Computed values

We ran r2SCAN+rVV10 on a 3-atom Ti cluster on Si(111), with one CH3 on each top Si atom (remark: this method missed its lab check; reactions weren't searched for, so a lower one may exist) and found that its energy difference E(surface bonds broken) − E(lowest intact form) is -5.40 eV.
When a 6-atom Mg cluster on the bare RuO2(110) surface is calculated with DFT-PBEsol (remark: the slab's magnetism may be an artefact; the same calculation in r2SCAN+rVV10 missed its lab check; reactions weren't searched for, so a lower one may exist), the energy difference E(surface bonds broken) − E(lowest intact form) is -3.36 eV.